Simulation summary

Compound; Symmetry; Case; Method; Remark; Result
tetragonal RhIrGe4; I41/amd, tetragonal; (100) facet, 8.3 Å thick layer; PET-MAD-S 1.6 (machine-learned potential); -; surface energy 1.05 J/m2
3R-CuLaO2; -; W_Cu, 1 of 8 replaced; HSE; -; net spin moment of the cell 1 μB
monoclinic GaZnAgTe3; Cm, monoclinic; (010) facet, 6.5 Å thick layer; HSE; -; calculated smallest direct gap 1.888 eV
orthorhombic CuRu3Ti4; Pmmm, orthorhombic; -; HSE; -; density of states within about 0.4 eV of the Fermi level 0.432 states/eV per atom
tetragonal Al2AgMn; P4/mmm, tetragonal; (110) facet, 9.8 Å thick layer; MS-B86bl; -; largest spin moment on one atom 3.596 μB
monoclinic Ca4Sr2SeTe5; C2/m, monoclinic; -; GGA-PBEsol; -; volume 31.8 Å³/atom
tetragonal Sn2InMg7; I4/mmm, tetragonal; (100) facet, 9.6 Å thick layer; r²SCAN; -; "mean distance to the nearest neighbour 2.920 Å; distance between the film's outermost nuclei 8.780 Å; shortest distance between two atoms 2.859 Å"
monoclinic ordered Ga0.5Al1.5NAs; Pm, monoclinic; -; HISS+SOC; -; density of states within about 0.4 eV of the Fermi level 0.003 states/eV per atom
Zr3Zn3N; Fd-3m; Si substituting for Zn (12-fold site), 1 in 12; HISS; -; density of states within about 0.4 eV of the Fermi level 0.460 states/eV per atom
hexagonal Pd6YCa; P-6m2, hexagonal; neutral H_i, 24-atom simulation cell; r²SCAN; -; density of states within about 0.4 eV of the Fermi level 0.567 states/eV per atom
monoclinic BiCd7Se8; Cm, monoclinic; close dopant pair; PET-OMat-S+D3(BJ) (machine-learned potential); doubtful: the cell's symmetry or starting geometry may have kept it from a lower structure; interaction energy of the pair (negative for attraction) 0.261 eV
monoclinic Y5SiSe5; C2/m, monoclinic; (100) facet, 18.2 Å thick layer; HSE12; doubtful: it includes the strain energy of another functional's geometry; surface energy 1.26 J/m2